Computed values

Crystal; Case; Theory; Remark; E(+3/+2) − E_V, with E_V of InAs [eV]; E(0/-1) − E_V, with E_V of InAs [eV]; E(-1/-2) − E_V, with E_V of InAs [eV]; E(-1/-3) − E_V, with E_V of InAs [eV]
vacant arsenic site near the boundary between the Al2O3 overlayer and indium-terminated InAs(001); 2.0 Å into the InAs from interface 1, the upper cation-terminated (001) face of InAs against Al2O3; HSE06; "one site in one model; one charge is only metastable; includes a wider rearrangement of the stack; the defect moves or rebonds away from this site; this method missed its lab check"; 0.39; 1.02; 1.87; 1.50